* ordered NbMo$_{0.5}$W$_{0.5}$B (Pm): RPA@r2SCAN alloy formation enthalpy from the Cmcm parent compounds NbMoB and NbWB -0.252 meV per atom